We ran HSE06-D3(BJ)//r2SCAN+rVV10 on the reaction O-H* + MoCp2H2 → O-MoH(C5H5)2* + H2 (MoCp2H2 = bis(cyclopentadienyl)dihydridomolybdenum) at a full inhibitor layer of (dimethylamino)trimethylsilane (bound by SiMe3(NMe2) + H* → SiC3H9* + C2H7N; 2.8 per nm²) on amorphous SiO2 with 4.1 OH per nm² (1.45 nm² cell) (remark: not checked against measurements; from a constrained structure, not a true saddle; one patch of a glass that a learned potential made; the slab has a lower form) and found that its E_TS − E(separated reactants) is 3.22 eV, its activation energy from the adsorbed state is 3.87 eV and its ΔE_TS = E_TS(with inhibitor) − E_TS(without inhibitor), best site on each surface is 2.97 eV.